{"formula": "gas-phase dissociative ionization e⁻ + InH(NMe2) → In(NMe2)⁺ + H + 2 e⁻", "xc": "r²SCAN-D4//ωB97X-D3(BJ)", "remark": "not checked against measurements", "thermochemical threshold at 0 K [eV]": 7.96}
{"formula": "polar dissociation of an isolated GeCl₂(C₂H₄) molecule to GeCl₂⁻ and C₂H₄⁺ by electron impact", "xc": "CCSD(T)//ωB97X-D3(BJ)", "remark": "not checked against measurements", "thermochemical threshold at 0 K [eV]": 9.25}
{"formula": "ionizing collision of an electron with a free CrCl₄ molecule producing CrCl₃ + Cl⁺ + 2e", "xc": "CCSD(T)//ωB97X-D3(BJ)", "remark": "not checked against measurements; some of this molecule's thresholds have a large triples correction", "thermochemical threshold at 0 K [eV]": 15.47}
{"formula": "gas-phase dissociative ionization e⁻ + Co(CO)(NO)(SMe2) → Co(CO)(SMe2) + NO⁺ + 2 e⁻", "xc": "ωB97M-V//ωB97X-D3(BJ)", "remark": "not checked against measurements; far from the other functionals; spin-contaminated", "thermochemical threshold at 0 K [eV]": 11.05}
{"formula": "the gas-phase dissociative ionization e⁻ + SeCl(OiPr) → SeCl + OiPr⁺ (rearranged) + 2 e⁻", "xc": "PBE0-D3(BJ)//ωB97X-D3(BJ)", "remark": "not checked against measurements", "thermochemical threshold at 0 K [eV]": 7.95}
{"formula": "gas-phase dissociative ionization e⁻ + tBuCOOH → CH3C(CH2)(CH3)C(O)OH⁺ (rearranged) + H + 2 e⁻", "case": "parent molecule: pivalic acid", "xc": "ωB97M-V//ωB97X-D3(BJ)", "thermochemical threshold at 0 K [eV]": 10.96}
{"formula": "the gas-phase dissociative ionization e⁻ + AlMe(NMe2)2 → Al(NMe2)2 + CH3⁺ + 2 e⁻", "xc": "ωB97M-V//ωB97X-D3(BJ)", "remark": "not checked against measurements", "thermochemical threshold at 0 K [eV]": 13.48}
{"formula": "gas-phase dissociative electron attachment e⁻ + InMeF(dmp) → InF(dmp)⁻ + CH3", "case": "dmp: 3-dimethylaminopropyl", "xc": "B2GP-PLYP-D3(BJ)//ωB97X-D3(BJ)", "remark": "not checked against measurements", "thermochemical threshold at 0 K [eV]": 1.29}
{"formula": "gas-phase dissociative electron attachment e⁻ + GeMe3(OSiMe3) → GeMe2(OSiMe3)⁻ + CH3", "xc": "r²SCAN-D4//ωB97X-D3(BJ)", "remark": "not checked against measurements", "thermochemical threshold at 0 K [eV]": 1.54}
{"formula": "the gas-phase dissociative ionization e⁻ + Ge(O)H → GeH⁺ + O + 2 e⁻", "xc": "CCSD(T)//ωB97X-D3(BJ)", "remark": "not checked against measurements", "thermochemical threshold at 0 K [eV]": 12.34}
{"formula": "gas-phase dissociative electron attachment e⁻ + SiMe3Cl → SiMe2Cl + CH3⁻", "xc": "ωB97M-V//ωB97X-D3(BJ)", "remark": "not checked against measurements", "thermochemical threshold at 0 K [eV]": 3.98}
{"formula": "gas-phase dissociative electron attachment e⁻ + Mg(iPr-amd) → Mg + iPr-amd⁻", "case": "iPr-amd: N,N'-diisopropylacetamidinato", "xc": "PBE0-D3(BJ)//ωB97X-D3(BJ)", "remark": "not checked against measurements", "thermochemical threshold at 0 K [eV]": 0.75}
{"formula": "gas-phase dissociative ionization e⁻ + SnH3(SiMe3) → SnH3 + SiMe3⁺ + 2 e⁻", "xc": "B2GP-PLYP-D3(BJ)//ωB97X-D3(BJ)", "remark": "not checked against measurements", "thermochemical threshold at 0 K [eV]": 9.16}
{"formula": "gas-phase dissociative ionization e⁻ + MoO2Cl2(py) → MoOCl2(py)⁺ + O + 2 e⁻", "case": "py: pyridine", "xc": "PBE0-D3(BJ)//ωB97X-D3(BJ)", "remark": "not checked against measurements", "thermochemical threshold at 0 K [eV]": 12.29}
{"formula": "gas-phase dissociative ionization e⁻ + NEtMe2 → NMe2 + C2H5⁺ + 2 e⁻", "case": "parent molecule: ethyldimethylamine", "xc": "CCSD(T)//ωB97X-D3(BJ)", "thermochemical threshold at 0 K [eV]": 11.40}
{"formula": "gas-phase ion-pair formation e⁻ + BMe2(NH2) → BMe(NH2)⁺ + CH3⁻ + e⁻", "xc": "B2GP-PLYP-D3(BJ)//ωB97X-D3(BJ)", "remark": "not checked against measurements", "thermochemical threshold at 0 K [eV]": 10.44}
{"formula": "polar dissociation of an isolated WOF₄(AsH₃) molecule to WOF₄⁻ and AsH₃⁺ by electron impact", "xc": "PBE0-D3(BJ)//ωB97X-D3(BJ)", "remark": "not checked against measurements", "thermochemical threshold at 0 K [eV]": 7.76}
{"formula": "gas-phase DEA channel RuCl(OH) + e⁻ → RuCl + OH⁻", "xc": "B2GP-PLYP-D3(BJ)//ωB97X-D3(BJ)", "remark": "not checked against measurements", "thermochemical threshold at 0 K [eV]": 2.04}
{"formula": "the gas-phase ion-pair formation e⁻ + HfF4(NMe3) → HfF4⁻ + NMe3⁺ + e⁻", "xc": "ωB97M-V//ωB97X-D3(BJ)", "remark": "not checked against measurements", "thermochemical threshold at 0 K [eV]": 8.59}
{"formula": "gas-phase ion-pair formation e⁻ + GaMe(NCO) → GaMe⁺ + NCO⁻ + e⁻", "xc": "ωB97M-V//ωB97X-D3(BJ)", "remark": "not checked against measurements", "thermochemical threshold at 0 K [eV]": 7.14}
{"formula": "ionizing collision of an electron with a free Si(CF₃)Cl molecule producing Si(CF₃) + Cl⁺ + 2e", "xc": "r²SCAN-D4//ωB97X-D3(BJ)", "remark": "not checked against measurements", "thermochemical threshold at 0 K [eV]": 17.50}
{"formula": "gas-phase dissociative electron attachment e⁻ + SeH(iPr) → SeH⁻ + iPr", "xc": "PBE0-D3(BJ)//ωB97X-D3(BJ)", "remark": "not checked against measurements", "thermochemical threshold at 0 K [eV]": 0.41}
{"formula": "gas-phase negative-ion formation process SiBr + e⁻ → Br⁻ + Si", "xc": "ωB97M-V//ωB97X-D3(BJ)", "remark": "not checked against measurements", "thermochemical threshold at 0 K [eV]": 0.50}
{"formula": "the gas-phase dissociative electron attachment e⁻ + ClCO → CO + Cl⁻", "xc": "ωB97M-V//ωB97X-D3(BJ)", "remark": "not checked against measurements", "thermochemical threshold at 0 K [eV]": -3.29}